DFT results

PET-OMat-S (machine-learned potential) predicts that TiNb2Mo3 (space group P4/mmm) has a Hill-averaged shear modulus GH of 25.04 GPa, a Young's modulus E in the Hill approximation of 71.97 GPa, a C11 of 282.7 GPa, a C12 of 144.7 GPa, a C13 of 145.6 GPa and a C33 of 277.0 GPa.

HSE06 predicts that CsLiHgSe2 (space group I-4m2) has a calculated largest Eg near the Fermi energy of 1.764 eV and a calculated electronic gap between occupied and empty levels of 1.764 eV.

PBEsol gives ScTaRuFe(110) surface (space group F-43m) (8.7-Å-thick slab) an average nearest-neighbor distance of 2.547 Å, a height difference between the highest and lowest nuclei in the film of 7.090 Å and a closest atom–atom distance of 2.481 Å.

MS-PBEl gives Zr4PtAg (space group P4/mmm) a mean density of states in a window of roughly ±0.2 eV centred on EF of 0.533 states/eV per atom.

BEEF-vdW predicts that the (001) surface of InMnI3 (space group C2/m) (10.6 Å film) (remark: not the ground state) has an ionisation energy of 5.85 eV.

LDA gives Cu_Mg in MgLa2MnO6 (space group R-3) (1 of 4 replaced) (remark: doubtful) a net magnetic moment of the simulation cell (spin only) of 11 μB and a largest local magnetic moment (spin contribution) of 2.863 μB.

r2SCAN gives Mo_W (site 3 of 3) in W5Al2C3 (space group R-3m) (1 of 20 replaced) (remark: doubtful: the cells may differ in a second way, such as a distortion that only some of them made, so their differences needn't come from the stated change) a length of lattice vector a of 3.010 Å, a c of 48.62 Å and a volume change per atom of -0.070 %.

PET-OMAD-S (machine-learned potential) predicts that Lu2Sc4Al2N (space group I4/mmm) has an average volume per atom of 19.8 A^3/atom.

r2SCAN predicts that CaRuGa2(11-20) surface (space group R-3m) (8.4-Å-thick slab) has a mean density of states in a window of roughly ±0.2 eV centred on EF of 0.555 states/eV per atom.

r2SCAN gives Sn_As^× (site 1 of 2) in Sn2AsTe (space group P-3m1) (36-atom cell, chemical potentials of the pure elements) a formation energy of 0.37 eV.

r2SCAN gives a (110) film of PtSi (platinum silicide) (~8 Å thick, outermost Si replaced by Ge) a mean density of states in a window of roughly ±0.2 eV centred on EF of 0.422 states/eV per atom.

BLYP predicts that a (101) film of TiAg (around 14 Å in thickness) has a work function φ of 3.48 eV.

PBEsol predicts that Sc4FeAl3(110) surface (space group P4/mmm) (11.3-Å-thick slab) has a work function φ of 3.92 eV.

OFR2 gives Ta_W^× (next to 3 Mo and 5 W) in TaW4Mo (space group P-3m1) (calculated in a cell of 36 atoms) a mean density of states in a window of roughly ±0.4 eV centred on EF of 0.434 states/eV per atom.

HSE06 predicts that C substituting for N in Ca4N2ClI (space group R-3m) (1 in 8) has a calculated largest Eg near the Fermi energy of 1.698 eV, a calculated electronic gap between occupied and empty levels of 0.000 eV and a net magnetic moment of the simulation cell (spin only) of 1 μB.

MS0 predicts that a neutral Al vacancy (8-fold site) in Ru2CoAl3 (space group P4/mmm) (24-atom cell, from the pure elements) has a formation energy of 5.08 eV.

PBEsol predicts that Zr2Rh2In (space group P4/mbm) has an average volume per atom of 18.3 A^3/atom.

rVV10 predicts that 1T-titanium ditelluride has a mean density of states in a window of roughly ±0.4 eV centred on EF of 0.575 states/eV per atom.

HSE06 gives Sn_P (site 4 of 4) in InAl2BP4 (space group Pm) (1 of 16 replaced) a calculated electronic gap between occupied and empty levels of 0.000 eV.

WC gives RbSbTe2(11-20) surface (space group R3m) (6.7-Å-thick slab) an ionisation energy of 3.93 eV.

v2-sregTM predicts that Rh3NiGa2 (space group P4/mmm) has a mean density of states in a window of roughly ±0.4 eV centred on EF of 0.582 states/eV per atom, a spin polarization near EF of -44.93 % and a largest local magnetic moment (spin contribution) of 0.953 μB.

r2SCAN gives Rh_Ni^× in TaRhNi4 (space group F-43m) (calculated in a cell of 24 atoms) a mean density of states in a window of roughly ±0.4 eV centred on EF of 1.011 states/eV per atom.

HSE06 gives ZrTiGe(001) surface (space group I4/mmm) (14.8-Å-thick slab) a mean density of states in a window of roughly ±0.2 eV centred on EF of 0.719 states/eV per atom.

SCAN+rVV10 predicts that Se_Cu in CuAl2O4 (copper aluminate) (space group I41/amd) (1 of 4 replaced) has a mean density of states in a window of roughly ±0.4 eV centred on EF of 0.257 states/eV per atom, a spin polarization near EF of -78.37 %, a net magnetic moment of the simulation cell (spin only) of 1.003 μB and a largest local magnetic moment (spin contribution) of 0.314 μB.